Calculated properties

ferroelectric orthorhombic ZrO2, Zr-site Ba | r²SCAN (remark: this charge state isn't settled) | μ_Ba in the PAW sphere at defect charge state q = +1: 0.02 μB